First-principles data

compound & space group & case & method & result \\
\hline
Mg4Si3GeN8 & P1 & - & PBEsol & wavenumber of the lowest-lying optical phonon at the Brillouin zone centre (negative if imaginary) 188.0 cm-1; one-third of the trace of the high-frequency dielectric tensor 4.567; mean long-wavelength refractive index 2.137 \\
SrSn4Se2S3 & Immm & on the lattice of SrPb4Se2S3 & r2SCAN & wavenumber of the lowest-lying optical phonon at the Brillouin zone centre (negative if imaginary) -135.2 cm-1 \\